Relaxed structures from a DFT study of an As vacancy near the interface of Al2O3 on In0.5Ga0.5As(110)

They can include metastable forms and reference structures, such as a clean host or a free molecule. Learned potentials proposed many of the starting structures, and made any amorphous part.

A periodic cell (Al60As53Ga30H4In24O90, charge +1), relaxed in HSE06:
261
Lattice="11.849 0 0 0 12.4576 0 0.4713 -0.3127 30.4117" pbc="T T T"
As 1.609 4.131 0.246
As 1.624 8.226 0.223
As 7.358 8.265 0.21
As 1.625 12.43 0.343
As 7.81 4.145 0.443
Ga 3.079 6.177 0.537
Ga 9.077 1.919 0.66
Ga 8.902 6.459 0.677
Ga 8.944 10.039 0.731
Ga 2.725 2.093 0.938
Ga 2.717 10.293 0.882
As 7.747 12.292 0.852
H 8.568 12.297 2.129
In 0.217 4.118 2.471
In 6.115 4.152 2.515
In 0.27 8.21 2.464
In 6.062 8.196 2.497
In 0.164 12.349 2.525
As 4.438 6.15 2.624
As 10.436 6.191 2.594
As 10.482 2.019 2.667
As 4.451 2.11 2.678
As 4.417 10.246 2.656
As 10.445 10.233 2.663
In 5.841 12.395 2.721
As 7.655 4.08 4.645
As 1.74 8.197 4.646
As 7.624 8.212 4.625
Ga 3.056 2.037 4.75
Ga 9.003 1.998 4.686
As 1.674 4.095 4.713
Ga 3.12 6.125 4.701
Ga 9.033 6.158 4.663
Ga 3.075 10.285 4.736
Ga 8.981 10.292 4.674
As 1.727 12.375 4.658
As 7.593 12.385 4.704
In 6.059 4.057 6.731
In 6.05 8.19 6.725
In 11.949 8.214 6.676
As 10.363 10.299 6.726
In 0.116 12.371 6.715
In 6.04 -0.065 6.812
As 4.428 2.005 6.822
As 10.374 1.985 6.771
As 4.448 6.114 6.779
As 10.374 6.13 6.757
As 4.478 10.287 6.778
In 0.121 4.062 6.852
As 7.642 4.043 8.828
Ga 3.009 6.103 8.788
Ga 9.045 6.099 8.845
As 1.693 8.209 8.762
As 7.677 8.188 8.793
Ga 3.07 10.277 8.805
Ga 9.003 10.293 8.79
As 1.699 12.351 8.81
As 7.656 -0.068 8.872
Ga 2.999 2.006 8.857
Ga 9.051 2.002 8.87
As 1.618 4.057 9.067
As 4.485 6.098 10.78
In 6.073 8.209 10.845
In 11.923 8.192 10.801
In 6.032 -0.099 10.919
In 11.942 -0.09 10.864
As 4.409 1.989 10.926
In 6.078 4.015 10.925
As 10.418 6.059 10.931
As 4.464 10.27 10.856
As 10.349 10.285 10.853
As 10.416 2.027 10.971
In 0.263 4.05 11.452
Ga 8.889 10.3 12.845
Ga 8.971 6.118 12.929
Ga 3.364 6.537 12.851
As 1.683 8.267 12.882
As 7.535 -0.101 13.043
Ga 9 1.896 13.006
As 7.644 4.012 12.988
As 7.597 8.173 12.957
Ga 3.182 10.255 12.954
As 1.697 12.24 12.969
Ga 3.362 1.525 13.063
In 0.321 4.009 14.527
In 11.775 8.149 14.83
As 10.257 10.228 14.832
As 10.389 5.969 14.923
As 10.513 2.007 14.972
As 4.384 6.081 14.982
As 4.525 10.26 15.047
In 11.846 12.266 14.975
In 6.06 4.021 15.06
In 6.048 8.143 15.069
As 4.498 1.938 15.179
In 6.235 -0.119 15.36
Ga 2.535 6.334 16.628
Ga 2.773 9.944 16.749
Ga 8.951 10.248 16.918
As 1.713 12.229 16.942
Ga 2.789 1.987 16.995
As 7.911 3.798 16.968
As 1.426 4.149 17.031
Ga 9.031 5.979 17.006
As 1.085 8.214 17.064
As 7.614 8.042 17.178
Ga 9.65 1.782 17.307
As 7.862 -0.028 17.431
H 7.097 3.915 18.237
O 3.526 6.652 18.23
H 3.5 9.499 18.188
O 10.356 10.024 18.279
O 10.827 2.864 18.461
O 9.938 5.564 18.835
O 3.382 1.501 18.875
O 10.506 0.528 18.987
O 4.967 4.126 19.104
Al 11.312 4.482 19.104
Al 10.997 11.381 19.203
Al 2.11 0.164 19.299
Al 3.845 8.007 19.348
Al 3.81 5.382 19.386
Al 7.055 8.497 19.625
O 5.25 9.108 19.563
Al 9.75 9.152 19.721
O 8.067 9.926 19.67
O 0.802 11.217 19.746
O 8.775 7.711 19.859
Al 11.174 1.86 19.96
Al 3.999 2.756 19.957
O 6.28 11.63 20.067
O 2.756 4.165 20.162
Al 8.977 6.075 20.24
O 3.233 11.282 20.185
O 1.111 1.398 20.261
O 0.664 5.716 20.333
O 2.266 8.386 20.268
O 5.922 2.358 20.401
Al 6.221 4.078 20.366
O 4.538 6.659 20.39
Al 4.896 10.649 20.368
O 7.329 5.436 20.494
Al 1.905 10.12 20.51
O 11.284 8.584 20.648
O 10.922 3.641 20.735
O 10.084 10.791 20.75
Al 6.311 0.738 20.766
Al 0.776 7.421 20.834
Al 8.092 11.25 20.755
O 8.043 0.581 21.102
Al 1.643 4.662 21.449
O 6.725 7.998 21.392
Al 5.882 6.412 21.54
O 3.538 2.213 21.642
O 10.664 1.224 21.666
Al 1.855 1.835 21.787
O 5.381 4.601 21.841
O 9.812 5.972 21.85
Al 11.2 9.989 21.958
O 5.213 0.454 22.061
O 1.21 9.995 22.132
O 4.987 10.227 22.121
Al 9.013 1.454 22.228
Al 10.193 4.245 22.235
O 7.759 10.536 22.387
O 1.131 3.255 22.491
O 8.737 3.182 22.604
O 0.56 7.091 22.65
Al 6.47 9.294 22.553
O 2.607 5.491 22.667
O 1.411 0.551 22.947
Al 11.464 0.462 23.043
Al 4.804 2.015 22.978
Al 10.627 7.191 22.978
O 5.154 6.66 23.117
O 10.439 8.92 23.164
Al 4.752 11.653 23.243
Al 4.301 5.086 23.296
O 11.051 11.28 23.279
O 8.945 0.48 23.704
O 11.126 4.433 23.701
Al 1.962 9.713 23.708
O 2.873 8.226 23.813
O 6.436 2.009 23.87
Al 1.95 6.664 23.877
Al 7.955 11.435 23.946
O 4.269 3.469 24.008
O 4.074 0.786 24.142
Al 7.588 3.336 24.109
O 3.199 10.947 24.127
O 6.14 8.762 24.174
O 6.255 11.74 24.177
O 11.176 1.607 24.343
Al 0.458 3.043 24.273
Al 4.513 7.696 24.375
Al 2.335 0.614 24.475
O 6.917 4.788 24.645
O 10.118 6.753 24.601
Al 10.719 10.081 24.583
O 2.055 2.292 24.935
O 3.584 6.064 24.871
O 0.694 9.73 24.9
O 8.871 10.322 24.94
Al 9.508 1.326 25.219
Al 11.227 5.383 25.241
Al 5.999 0.713 25.265
O 8.814 2.958 25.343
O 0.899 6.441 25.359
Al 3.692 2.841 25.547
O 12.078 3.884 25.83
O 7.716 0.512 25.944
Al 6.545 8.533 25.891
O 2.044 -0.145 26.027
Al 3.315 11.083 25.968
O 7.522 7.042 26.064
Al 9.271 7.071 26.139
O 4.808 8.207 26.095
O 4.998 1.845 26.321
Al 6.842 5.343 26.277
O 4.925 11.517 26.288
O 10.771 10.354 26.359
Al 3.771 5.66 26.607
O 2.985 4.034 26.708
O 10.202 5.694 26.742
O 2.514 9.761 26.809
Al 0.649 9.988 26.758
Al 8.982 10.136 26.767
O 10.091 1.459 26.865
O 7.133 9.854 26.896
O 5.358 5.484 27.049
Al 8.977 3.086 27.147
Al 1.173 6.855 27.113
Al 1.313 3.707 27.211
O 9.447 8.408 27.268
O 2.889 7.008 27.404
O 7.717 4.336 27.477
Al 3.731 8.608 27.483
O 12.148 8.313 27.571
Al 7.914 0.375 27.709
Al 5.754 10.771 27.663
Al 1.749 0.368 27.8
O 0.938 2.026 27.811
O 0.746 5.302 27.926
O 0.492 11.505 27.951
O 9.071 11.504 27.962
Al 4.945 1.243 28.07
O 3.379 0.578 28.245
Al 11.078 1.898 28.238
O 6.276 -0.088 28.276
O 8.045 2.019 28.264
O 10.395 3.548 28.301
Al 10.859 5.247 28.33
O 4.742 9.61 28.442
Al 10.66 8.284 28.606
Al 6.95 3.34 28.848
Al 10.716 11.515 28.775
O 5.429 2.598 29.006
O 10.508 6.635 29.338
O 10.688 0.746 29.495
O 10.569 9.843 29.48
H 4.622 5.854 29.796

A periodic cell (Al60As53Ga30H4In24O90, net moment 1 μB), relaxed in HSE06:
261
Lattice="11.849 0 0 0 12.4576 0 0.4713 -0.3127 30.4117" pbc="T T T"
As 1.594 4.147 0.241
As 1.601 8.252 0.227
As 7.35 8.277 0.202
As 1.606 12.453 0.35
As 7.794 4.157 0.445
Ga 3.057 6.201 0.536
Ga 9.061 1.929 0.662
Ga 8.892 6.468 0.67
Ga 8.937 10.049 0.728
Ga 2.708 2.112 0.949
Ga 2.696 10.316 0.895
As 7.73 12.303 0.852
H 8.548 12.307 2.13
In 0.197 4.142 2.465
In 6.091 4.177 2.52
In 0.249 8.235 2.474
In 6.045 8.222 2.493
In 0.144 12.375 2.535
As 4.415 6.179 2.621
As 10.414 6.215 2.592
As 10.46 2.043 2.669
As 4.428 2.134 2.69
As 4.395 10.27 2.663
As 10.424 10.258 2.668
In 5.822 12.419 2.731
As 7.627 4.112 4.65
As 7.596 8.247 4.625
As 7.564 -0.041 4.715
Ga 8.976 2.028 4.691
As 1.647 4.127 4.701
Ga 3.093 6.159 4.703
Ga 9.004 6.192 4.664
As 1.708 8.23 4.658
Ga 3.046 10.319 4.748
Ga 8.957 10.326 4.684
As 1.696 12.407 4.671
Ga 3.03 2.067 4.771
In 11.944 -0.049 6.745
In 6.028 4.088 6.745
In 6.009 8.237 6.723
In 11.91 8.256 6.695
As 10.324 10.346 6.742
In 6.011 -0.025 6.834
As 4.394 2.041 6.843
As 10.34 2.018 6.772
In 11.934 4.099 6.835
As 4.421 6.152 6.776
As 10.335 6.169 6.755
As 4.439 10.332 6.788
As 1.669 -0.054 8.84
As 7.597 4.078 8.845
Ga 2.979 6.154 8.79
Ga 8.977 6.152 8.834
As 7.626 8.244 8.788
As 1.661 8.257 8.771
Ga 3.037 10.329 8.831
Ga 8.95 10.353 8.81
As 7.582 -0.019 8.922
Ga 9.002 2.03 8.87
Ga 3.003 2.054 8.923
As 1.597 4.102 9.017
As 4.457 6.138 10.775
In 11.892 8.239 10.819
In 11.929 -0.066 10.925
In 5.993 4.004 10.93
As 10.34 6.135 10.908
In 6.045 8.245 10.863
As 4.44 10.312 10.874
As 10.31 10.326 10.859
In 5.924 0.006 10.989
As 10.378 2.045 10.95
As 4.26 2.05 11.065
In 12.021 4.124 11.331
Ga 3.311 6.559 12.839
As 1.659 8.311 12.89
Ga 8.849 10.317 12.856
Ga 8.968 1.932 12.993
As 7.587 4.03 12.99
Ga 8.959 6.11 12.96
As 7.577 8.175 12.972
Ga 3.151 10.323 12.972
As 1.701 12.307 12.996
As 7.507 -0.073 13.06
Ga 2.898 2.017 13.241
In 0.552 3.833 14.408
In 11.749 8.101 14.83
As 10.233 10.19 14.833
As 10.539 2.01 14.908
As 10.482 5.849 14.876
In 11.818 12.227 14.946
As 4.341 6.085 14.968
In 5.99 3.998 15.071
In 6.013 8.148 15.077
As 4.51 10.279 15.065
As 4.473 1.906 15.202
In 6.228 -0.095 15.397
Ga 2.508 6.321 16.637
Ga 2.746 9.953 16.756
As 7.897 3.834 16.935
Ga 9.085 5.977 16.946
Ga 8.962 10.242 16.926
Ga 2.829 1.975 17.024
As 1.679 12.234 16.951
As 1.424 4.122 17.054
As 1.067 8.207 17.067
Ga 9.595 1.866 17.194
As 7.629 8.027 17.16
As 7.907 -0.011 17.441
O 3.533 6.636 18.221
H 3.482 9.471 18.198
H 7.17 3.898 18.261
O 10.375 9.987 18.283
O 10.783 2.806 18.428
O 9.964 5.538 18.805
O 3.404 1.465 18.903
Al 11.317 4.421 19.029
O 10.5 0.467 19.057
O 4.984 4.102 19.099
Al 11.026 11.342 19.203
Al 2.118 0.14 19.3
Al 3.86 7.99 19.336
Al 3.822 5.359 19.367
Al 7.076 8.469 19.609
O 5.272 9.086 19.556
Al 9.769 9.123 19.724
O 8.084 9.899 19.668
O 0.825 11.18 19.761
Al 11.166 1.82 19.94
O 8.796 7.682 19.851
Al 4.02 2.735 19.963
O 6.301 11.611 20.059
O 2.785 4.143 20.17
Al 9.008 6.043 20.213
O 3.257 11.262 20.194
O 1.117 1.377 20.257
O 2.296 8.365 20.284
O 5.94 2.343 20.413
Al 6.241 4.062 20.355
O 0.707 5.712 20.353
O 4.563 6.634 20.372
Al 4.919 10.628 20.359
O 7.356 5.414 20.486
Al 1.937 10.097 20.519
O 10.943 3.619 20.694
O 11.302 8.552 20.664
Al 8.125 11.232 20.741
Al 6.332 0.718 20.758
Al 0.806 7.403 20.842
O 10.098 10.748 20.758
O 8.06 0.559 21.112
Al 1.667 4.649 21.444
O 6.746 7.977 21.385
Al 5.902 6.394 21.528
O 3.552 2.193 21.65
O 10.683 1.23 21.686
Al 1.864 1.821 21.776
O 5.407 4.585 21.84
O 9.841 5.949 21.833
Al 11.221 9.966 21.958
O 5.239 0.438 22.06
O 1.231 9.974 22.139
O 5.01 10.21 22.117
Al 9.029 1.44 22.229
Al 10.229 4.221 22.205
O 7.778 10.518 22.379
O 1.145 3.24 22.486
Al 6.492 9.274 22.541
O 8.76 3.171 22.598
O 2.627 5.47 22.675
O 0.583 7.083 22.665
O 1.429 0.54 22.947
Al 11.482 0.449 23.046
Al 4.825 2 22.97
Al 10.646 7.174 22.963
O 5.17 6.648 23.106
O 10.458 8.903 23.172
Al 4.776 11.637 23.238
Al 4.322 5.071 23.288
O 11.07 11.265 23.278
O 8.961 0.467 23.709
O 11.142 4.412 23.69
Al 1.981 9.697 23.711
O 2.893 8.211 23.819
O 6.459 2.001 23.867
Al 1.969 6.649 23.875
Al 7.974 11.418 23.931
O 4.293 3.456 24.006
O 4.098 0.771 24.14
Al 7.613 3.33 24.098
O 3.22 10.932 24.126
O 6.163 8.747 24.167
O 6.277 11.729 24.179
Al 0.475 3.029 24.266
O 11.199 1.587 24.356
Al 4.535 7.68 24.369
Al 2.357 0.606 24.47
O 6.935 4.778 24.642
O 10.131 6.733 24.588
Al 10.737 10.069 24.58
O 2.075 2.282 24.933
O 3.61 6.051 24.871
O 0.713 9.72 24.904
O 8.887 10.312 24.936
Al 9.526 1.316 25.219
Al 11.242 5.368 25.229
Al 6.022 0.711 25.255
O 8.834 2.95 25.34
O 0.916 6.426 25.358
Al 3.71 2.832 25.543
O 12.095 3.873 25.824
Al 6.564 8.524 25.884
O 2.061 -0.155 26.023
O 7.729 0.514 25.95
Al 3.331 11.073 25.964
O 7.54 7.032 26.06
Al 9.289 7.06 26.127
O 4.828 8.197 26.09
O 5.013 1.833 26.317
Al 6.859 5.334 26.273
O 4.94 11.502 26.289
O 10.787 10.347 26.357
Al 3.789 5.65 26.606
O 3.001 4.024 26.706
O 10.22 5.684 26.735
O 2.531 9.752 26.81
Al 0.664 9.979 26.757
Al 8.998 10.129 26.762
O 10.104 1.453 26.869
O 7.15 9.843 26.893
Al 8.991 3.075 27.145
O 5.377 5.474 27.051
Al 1.188 6.846 27.108
Al 1.327 3.699 27.207
O 9.465 8.398 27.258
O 2.904 6.999 27.4
O 7.732 4.326 27.472
Al 3.75 8.597 27.477
O 12.162 8.304 27.568
Al 7.927 0.369 27.711
Al 5.77 10.758 27.661
Al 1.762 0.359 27.797
O 0.951 2.018 27.808
O 0.759 5.295 27.922
O 0.507 11.496 27.949
O 9.084 11.496 27.957
Al 4.957 1.23 28.065
O 3.392 0.565 28.244
Al 11.091 1.892 28.242
O 6.29 -0.1 28.277
O 8.059 2.013 28.269
O 10.408 3.542 28.301
Al 10.871 5.241 28.326
O 4.761 9.595 28.439
Al 10.672 8.278 28.602
Al 6.959 3.335 28.842
Al 10.728 11.51 28.773
O 5.439 2.59 28.995
O 10.511 6.629 29.331
O 10.694 0.738 29.494
O 10.575 9.838 29.476
H 4.592 5.88 29.788

A periodic cell (Al60As53Ga30H4In24O90, charge -2, net moment 1 μB), relaxed in HSE06:
261
Lattice="11.849 0 0 0 12.4576 0 0.4713 -0.3127 30.4117" pbc="T T T"
As 1.558 4.114 0.244
As 1.556 8.224 0.245
As 7.343 8.26 0.191
As 1.573 12.418 0.36
As 7.778 4.152 0.454
Ga 3.016 6.173 0.547
Ga 9.048 1.922 0.654
Ga 8.886 6.454 0.67
Ga 8.926 10.041 0.715
As 7.711 12.292 0.839
Ga 2.665 10.282 0.907
Ga 2.665 2.078 0.962
H 8.517 12.299 2.125
In 0.16 4.117 2.466
In 6.051 4.155 2.524
In 0.21 8.211 2.498
In 6.02 8.195 2.485
In 0.104 12.349 2.546
As 4.374 6.159 2.628
As 10.377 6.191 2.605
As 10.42 2.019 2.672
As 4.389 2.105 2.692
As 4.358 10.238 2.67
As 10.382 10.235 2.675
In 5.787 12.389 2.726
As 7.54 8.217 4.633
Ga 8.919 1.996 4.693
As 1.601 4.1 4.69
As 7.569 4.081 4.659
Ga 3.047 6.134 4.722
Ga 8.951 6.162 4.679
As 1.652 8.201 4.682
Ga 8.907 10.291 4.698
As 1.64 12.375 4.681
As 7.51 12.38 4.718
Ga 2.98 2.035 4.782
Ga 2.994 10.286 4.762
In 5.947 8.206 6.745
In 11.855 8.22 6.738
In 5.937 -0.066 6.84
As 10.266 1.984 6.767
In 5.964 4.06 6.768
In 11.864 4.066 6.812
As 4.359 6.125 6.795
As 10.264 6.139 6.767
As 4.364 10.293 6.802
As 10.249 10.301 6.765
In 11.869 12.369 6.758
As 4.33 2.007 6.852
Ga 8.876 6.132 8.849
As 1.584 8.201 8.816
As 7.497 8.197 8.843
Ga 8.845 10.299 8.84
As 1.598 12.36 8.838
As 7.491 -0.064 8.927
Ga 8.905 1.987 8.869
As 7.507 4.048 8.874
Ga 2.951 6.107 8.853
Ga 2.957 10.274 8.864
Ga 2.935 2.01 8.952
As 1.538 4.065 8.953
In 11.839 -0.089 10.919
As 10.29 2.029 10.913
As 4.224 6.063 10.948
As 10.221 6.126 10.91
In 5.871 8.114 10.935
In 11.813 8.214 10.898
As 4.375 10.259 10.889
As 10.219 10.296 10.87
In 5.835 -0.025 11.015
In 5.856 4.01 10.954
As 4.17 2.007 11.099
In 11.932 4.137 11.223
As 1.608 8.216 12.921
Ga 8.75 10.284 12.875
As 1.673 12.223 12.934
Ga 8.91 1.952 12.986
As 7.454 4.001 13.031
Ga 2.652 5.977 12.954
Ga 8.871 6.074 13.011
As 7.475 8.141 12.998
Ga 3.054 10.204 12.975
As 7.446 -0.076 13.071
Ga 2.743 1.981 13.293
In 0.912 3.858 14.149
As 10.609 2.168 14.783
In 11.678 8.096 14.824
As 10.171 10.199 14.837
In 11.704 12.284 14.767
As 10.477 5.796 14.852
As 4.228 6.052 14.934
In 5.803 3.955 15.123
In 5.906 8.077 15.113
As 4.431 10.24 15.079
As 4.358 1.781 15.246
In 6.183 -0.137 15.431
Ga 2.5 6.289 16.672
Ga 2.672 9.868 16.767
As 7.824 3.861 16.885
Ga 9.056 6 16.874
Ga 9.484 1.914 16.973
Ga 8.947 10.24 16.959
As 1.5 12.149 16.951
Ga 2.717 2.007 17.066
As 1.33 4.11 17.08
As 1.001 8.134 17.089
As 7.611 8.031 17.164
As 7.922 0.008 17.42
O 3.534 6.662 18.248
H 3.464 9.475 18.214
O 10.464 10.001 18.23
H 7.274 3.812 18.3
O 10.613 2.639 18.39
Al 11.48 11.412 18.544
O 9.933 5.494 18.76
O 3.438 1.463 18.88
Al 11.178 4.247 18.862
O 10.582 0.255 19.125
O 5.028 4.127 19.082
Al 2.213 0.122 19.311
Al 3.851 5.375 19.371
Al 3.917 8.009 19.354
Al 7.169 8.528 19.601
O 5.32 9.113 19.567
O 8.129 9.986 19.59
O 0.932 11.147 19.715
Al 9.88 9.268 19.753
Al 11.168 1.682 19.89
Al 4.082 2.74 19.936
O 8.916 7.778 19.866
O 6.325 11.652 20.022
O 1.16 1.351 20.222
O 2.86 4.134 20.189
Al 9.075 6.118 20.181
O 3.329 11.307 20.227
Al 6.302 4.098 20.322
O 5.997 2.368 20.396
O 4.626 6.639 20.371
O 2.408 8.412 20.351
Al 4.983 10.656 20.366
O 7.411 5.472 20.473
O 0.867 5.814 20.465
O 10.998 3.605 20.599
Al 2.011 10.125 20.556
Al 6.413 0.735 20.73
O 11.411 8.601 20.703
Al 8.289 11.238 20.767
Al 0.915 7.471 20.91
O 10.02 10.662 20.948
O 8.133 0.581 21.096
Al 1.75 4.681 21.449
O 6.811 8.017 21.379
Al 5.977 6.422 21.51
O 3.608 2.169 21.617
O 10.736 1.25 21.683
Al 1.907 1.832 21.73
O 5.491 4.6 21.839
O 9.928 5.977 21.8
Al 11.258 9.99 21.984
O 5.364 0.475 22.08
Al 10.336 4.243 22.125
O 5.048 10.249 22.14
Al 9.086 1.467 22.217
O 1.288 10.029 22.167
O 7.765 10.563 22.399
O 1.207 3.251 22.461
Al 6.524 9.298 22.543
O 8.844 3.21 22.57
O 2.697 5.475 22.716
O 0.663 7.16 22.742
O 1.483 0.562 22.922
Al 4.886 2.033 22.931
Al 11.542 0.461 23.029
Al 10.717 7.202 22.956
O 5.236 6.677 23.095
O 10.527 8.92 23.232
Al 4.4 5.093 23.281
O 11.144 11.294 23.337
Al 4.849 11.686 23.254
O 11.216 4.428 23.648
O 8.998 0.5 23.704
Al 2.028 9.715 23.723
O 6.541 2.075 23.847
Al 2.037 6.67 23.896
O 2.964 8.24 23.855
Al 8.02 11.441 23.931
O 4.352 3.473 23.989
O 4.152 0.814 24.111
Al 7.715 3.396 24.061
O 3.244 10.985 24.131
Al 0.538 3.039 24.23
O 6.212 8.771 24.179
O 6.33 11.789 24.241
O 11.253 1.609 24.335
Al 2.418 0.587 24.444
Al 4.603 7.692 24.378
O 6.999 4.814 24.635
O 10.179 6.721 24.574
Al 10.797 10.09 24.607
O 2.123 2.273 24.919
O 3.697 6.07 24.885
O 0.78 9.738 24.94
O 8.936 10.357 24.959
Al 6.163 0.845 25.201
Al 9.598 1.352 25.2
Al 11.299 5.371 25.202
O 8.911 2.993 25.323
O 0.982 6.423 25.376
Al 3.755 2.821 25.508
O 12.147 3.875 25.796
Al 6.618 8.536 25.893
O 2.109 -0.14 26.024
O 7.806 0.593 25.955
Al 3.343 11.052 25.972
O 7.594 7.04 26.061
Al 9.347 7.056 26.114
O 4.892 8.188 26.112
O 5.069 1.825 26.293
Al 6.914 5.345 26.273
O 4.941 11.389 26.338
O 10.835 10.329 26.39
Al 3.852 5.645 26.611
O 3.055 4.018 26.685
O 10.282 5.683 26.725
O 2.57 9.735 26.849
Al 0.712 9.963 26.782
Al 9.043 10.127 26.773
O 10.169 1.483 26.855
O 7.206 9.836 26.922
Al 9.05 3.08 27.136
O 5.437 5.457 27.069
Al 1.246 6.837 27.12
Al 1.377 3.695 27.176
O 9.511 8.387 27.256
O 2.963 6.989 27.416
O 7.789 4.328 27.462
Al 3.812 8.59 27.494
O 12.208 8.287 27.585
Al 7.967 0.378 27.71
Al 5.804 10.725 27.693
Al 1.805 0.368 27.782
O 0.994 2.024 27.8
O 0.813 5.281 27.921
Al 5 1.215 28.041
O 0.554 11.5 27.952
O 9.127 11.511 27.95
Al 11.137 1.9 28.248
O 6.333 -0.108 28.262
O 3.426 0.584 28.259
O 8.119 2.019 28.273
O 10.451 3.549 28.311
Al 10.923 5.242 28.32
O 4.825 9.545 28.5
Al 10.71 8.269 28.606
Al 7 3.337 28.823
Al 10.77 11.511 28.767
O 5.486 2.585 28.954
O 10.539 6.619 29.331
O 10.723 0.738 29.488
O 10.594 9.835 29.471
H 4.544 5.857 29.791
